Computed values

LuGa₂N₃ [Imm2] by r2SCAN -> formation energy -0.9 eV/atom
Ta₂TiGeSi₅ [C2] by rVV10 (remark: doubtful: it includes the strain energy of another functional's geometry) -> formation energy -0.3 eV/atom
CsKNa₂S₂ [P4mm] by HSE06 -> formation energy -1.1 eV/atom
Zr₄AuGaN₂ [P-6m2] by MS-B86bl -> formation energy -1.1 eV/atom
CuTi2As3 [P-4m2] by PBEsol -> formation energy -0.6 eV/atom
Zn₄As₂IBr [I-4] by PET-OMAD-S (machine-learned potential) -> formation energy -0.4 eV/atom
VMoPtNi [Pmmm] by TM -> formation energy -0.3 eV/atom
Ta2CuAl [I4/mmm] by HSE06 (remark: doubtful: it includes the strain energy of another functional's geometry) -> formation energy -0.1 eV/atom
BaHfAu₂Ga₂ [P-6m2] by rSCAN (remark: doubtful: it includes the strain energy of another functional's geometry) -> formation energy -0.7 eV/atom
MgZn₂HgTe₄ [Pm] by PET-OMat-S (machine-learned potential) -> formation energy -0.5 eV/atom
VMo₂ [C2/m] by LDA (remark: doubtful: it includes the strain energy of another functional's geometry) -> formation energy -0.1 eV/atom
Na₂LiRhH₆ [Fm-3m] by PBEsol -> formation energy -0.4 eV/atom
CGe₂Si₅ [I-42m] by vdW-DF-C09 -> formation energy 0.1 eV/atom
Sc4N2SbTe [P-6m2] by r2SCAN -> formation energy -1.5 eV/atom
La2AsTe [P4/mmm] by RPA@r2SCAN -> formation energy -1.7 eV/atom
AgInAu2Sn2 [R3m] by r2SCAN -> formation energy -0.1 eV/atom
MgAgPtZn [F-43m] by SCAN -> formation energy -0.5 eV/atom
K2CaCl4 [C2/m] by HSE06 -> formation energy -2.3 eV/atom
Hf₂SnGeO₈ [Cmmm] by r2SCAN -> formation energy -2.8 eV/atom
MnFe₂Ga [Fm-3m] by r2SCAN (remark: not the ground state; doubtful) -> formation energy 0.0 eV/atom
Ag₂CuIn [F-43m] by r2SCAN -> formation energy 0.0 eV/atom
LaBiAl2O6 [I4mm] by OFR2 -> formation energy -2.8 eV/atom
Ag₂ZnGeS₄ [Pc] by LDA (remark: doubtful: it includes the strain energy of another functional's geometry) -> formation energy -0.4 eV/atom [experimental value: Ag2ZnGeS4 (phase not stated): formation enthalpy -449.2 kJ/mol (298.15 K, from equilibrium with GeS, GeS2 and ZnS, extrapolated from about 500 K, EMF of galvanic cells)]
Ga₂Al₅InN₈ [Pm] by PBEsol -> formation energy -1.0 eV/atom